At the DFT-PBE level, a (010)-oriented surface of PtTiSi2 (Pmc21, #26) (9.4 Å film) shows an average nearest-neighbor distance of 2.420 angstrom, a distance between the top and bottom atomic planes of the slab of 8.818 angstrom and a shortest interatomic contact of 2.356 angstrom.
At the DFT-PBEsol level, a (010)-oriented surface of yellow-phase cesium lead triiodide (4.8 Å film) shows an average nearest-neighbor distance of 3.132 angstrom, a distance between the top and bottom atomic planes of the slab of 5.333 angstrom and a shortest interatomic contact of 2.939 angstrom.
According to r2SCAN+D3(BJ), a sheet of Sb2SSeTe (R3m) (1 layer) has an average nearest-neighbor distance of 2.853 angstrom, a thickness between the outermost atoms of 6.845 angstrom and a unit-cell edge length a of 4.053 angstrom.
At the DFT-PBEsol level, the (110) surface of Li2AuGa (F-43m) (4.4 Å film) shows an average nearest-neighbor distance of 2.575 angstrom, a distance between the top and bottom atomic planes of the slab of 3.003 angstrom and a shortest interatomic contact of 2.515 angstrom.
According to DFT-PBE, the (10-10) surface of PbSi5C6 (P31m) (4.8 Å film) has an average nearest-neighbor distance of 1.838 angstrom, a distance between the top and bottom atomic planes of the slab of 3.746 angstrom and a shortest interatomic contact of 1.764 angstrom.
According to DFT-PBEsol, a (001) surface slab of palladium monosilicide (about 12 Å thick, with Al for the outermost Si) has an average nearest-neighbor distance of 2.419 angstrom, a thickness between the outermost atoms of 10.98 angstrom and a nearest-neighbour separation between a substitutional atom and the host film of 2.449 angstrom.
According to DFT (LDA), a (110) film of HfC (about 10 Å thick, with N for the outermost C) has an average nearest-neighbor distance of 2.181 angstrom, a thickness between the outermost atoms of 7.813 angstrom and a nearest-neighbour separation between a substitutional atom and the host film of 2.173 angstrom.
At the DFT-PBEsol level, a (001)-oriented surface of titanium monoboride (Pnma, #62) (9.1 Å film) shows an average nearest-neighbor distance of 2.015 angstrom, a distance between the top and bottom atomic planes of the slab of 7.979 angstrom and a shortest interatomic contact of 1.740 angstrom.
According to DFT-PBE, the (0001) surface of beta-Ge3N4 (P63/m) (7.8 Å film) has an average nearest-neighbor distance of 1.812 angstrom, a distance between the top and bottom atomic planes of the slab of 6.899 angstrom and a shortest interatomic contact of 1.740 angstrom.
At the DFT-r2SCAN level, the (11-20) surface of rhombohedral LaAlO3 (R-3c) (5.4 Å film) shows an average nearest-neighbor distance of 1.941 angstrom, a distance between the top and bottom atomic planes of the slab of 4.613 angstrom and a shortest interatomic contact of 1.804 angstrom.
At the PBE+D3(BJ) level, a two-dimensional structure of bismuth(III) sulfide (R-3m, #166) (1 layer) shows an average nearest-neighbor distance of 2.777 angstrom, a thickness between the outermost atoms of 6.645 angstrom and a unit-cell edge length a of 3.996 angstrom.
At the PBE+D3(BJ) level, a two-dimensional structure of CuSr2O2I2 (I4/mmm, #139) (2 layers) shows an average nearest-neighbor distance of 2.565 angstrom, a thickness between the outermost atoms of 16.62 angstrom and an average interlayer distance d of 9.798 angstrom.
According to PBE+D3(BJ), a two-dimensional structure of arsenic selenide (R-3m, #166) (2 layers) has an average nearest-neighbor distance of 2.656 angstrom, a thickness between the outermost atoms of 15.53 angstrom and an average interlayer distance d of 9.098 angstrom.
According to DFT-PBEsol, a (110)-oriented surface of half-Heusler NiTiSi (7.8 Å film) has an average nearest-neighbor distance of 2.315 angstrom, a distance between the top and bottom atomic planes of the slab of 5.849 angstrom and a shortest interatomic contact of 2.278 angstrom.
According to DFT-PBEsol, a (010)-oriented surface of Pt3S2Se4 (C2/m, #12) (22.2 Å film) has an average nearest-neighbor distance of 2.419 angstrom, a distance between the top and bottom atomic planes of the slab of 20.48 angstrom and a shortest interatomic contact of 2.313 angstrom.
At the DFT-PBE level, a (110)-oriented surface of tetragonal strontium disilicide (4.7 Å film) shows an average nearest-neighbor distance of 2.616 angstrom, a distance between the top and bottom atomic planes of the slab of 3.341 angstrom and a shortest interatomic contact of 2.310 angstrom.
According to DFT-PBE, a (11-20)-oriented surface of molybdenum mononitride (P63/mmc, #194) (4.3 Å film) has an average nearest-neighbor distance of 2.071 angstrom, a distance between the top and bottom atomic planes of the slab of 2.735 angstrom and a shortest interatomic contact of 2.044 angstrom.
At the PBE+D3(BJ) level, a two-dimensional structure of Pt2Se3Te (P3m1, #156) (3 layers) shows an average nearest-neighbor distance of 2.567 angstrom, a thickness between the outermost atoms of 27.11 angstrom and an average interlayer distance d of 9.755 angstrom.
According to DFT-PBE, a (110)-oriented surface of NiCoFe2 (Pmmm, #47) (4.1 Å film) has an average nearest-neighbor distance of 2.358 angstrom, a distance between the top and bottom atomic planes of the slab of 2.201 angstrom and a shortest interatomic contact of 2.342 angstrom.
At the DFT-PBEsol level, a (101)-oriented surface of Sr-122 (I4/mmm, #139) (7.4 Å film) (remark: doubtful) shows an average nearest-neighbor distance of 2.426 angstrom, a distance between the top and bottom atomic planes of the slab of 5.633 angstrom and a shortest interatomic contact of 2.224 angstrom.
At the DFT-PBEsol level, the (110) surface of rock-salt NaBr (Fm-3m) (12.6 Å film) shows an average nearest-neighbor distance of 2.895 angstrom, a distance between the top and bottom atomic planes of the slab of 10.59 angstrom and a shortest interatomic contact of 2.844 angstrom.
At the DFT-PBE level, the (100) surface of orthorhombic NiGe (Pnma) (10.8 Å film) shows an average nearest-neighbor distance of 2.373 angstrom, a distance between the top and bottom atomic planes of the slab of 10.06 angstrom and a shortest interatomic contact of 2.335 angstrom.
According to DFT-PBE, a (010)-oriented surface of Ta2AsP (Imm2, #44) (5.1 Å film) has an average nearest-neighbor distance of 2.503 angstrom, a distance between the top and bottom atomic planes of the slab of 3.681 angstrom and a shortest interatomic contact of 2.442 angstrom.
According to DFT-r2SCAN, a (110)-oriented surface of zircon-type lutetium phosphate (9.6 Å film) has an average nearest-neighbor distance of 1.656 angstrom, a distance between the top and bottom atomic planes of the slab of 9.022 angstrom and a shortest interatomic contact of 1.527 angstrom.
At the DFT-PBEsol level, a (010)-oriented surface of In6P5As (Cm, #8) (18.8 Å film) shows an average nearest-neighbor distance of 2.537 angstrom, a distance between the top and bottom atomic planes of the slab of 17.22 angstrom and a shortest interatomic contact of 2.507 angstrom.
At the DFT-PBE level, a (010)-oriented surface of GaInN2 (Pmc21, #26) (11.8 Å film) shows an average nearest-neighbor distance of 2.003 angstrom, a distance between the top and bottom atomic planes of the slab of 9.689 angstrom and a shortest interatomic contact of 1.955 angstrom.
According to DFT-PBEsol, the (101) surface of Cu2TlSe2 (I4/mmm) (3.7 Å film) has an average nearest-neighbor distance of 2.464 angstrom, a distance between the top and bottom atomic planes of the slab of 2.475 angstrom and a shortest interatomic contact of 2.287 angstrom.
At the DFT-PBEsol level, a (0001)-oriented surface of alpha-quartz silica (P3221, #154) (9.1 Å film) shows an average nearest-neighbor distance of 1.595 angstrom, a distance between the top and bottom atomic planes of the slab of 8.161 angstrom and a shortest interatomic contact of 1.525 angstrom.
According to DFT (LDA), a (001)-oriented surface of orthorhombic nickel monosilicide (Pnma, #62) (10.9 Å film) has an average nearest-neighbor distance of 2.243 angstrom, a distance between the top and bottom atomic planes of the slab of 9.501 angstrom and a shortest interatomic contact of 2.214 angstrom.
According to DFT-PBEsol, a (001)-oriented surface of fcc lanthanum (10.2 Å film) has an average nearest-neighbor distance of 3.547 angstrom, a distance between the top and bottom atomic planes of the slab of 7.349 angstrom and a shortest interatomic contact of 3.529 angstrom.
According to rev-vdW-DF2, a sheet of α-MoO3 (Pnma) (1 layer) has an average nearest-neighbor distance of 1.769 angstrom, a thickness between the outermost atoms of 6.321 angstrom, a unit-cell edge length a of 3.688 angstrom and a unit-cell parameter b of 3.876 angstrom.
According to DFT-PBEsol, a (110)-oriented surface of copper (5.1 Å film) has an average nearest-neighbor distance of 2.459 angstrom, a distance between the top and bottom atomic planes of the slab of 3.604 angstrom and a shortest interatomic contact of 2.459 angstrom.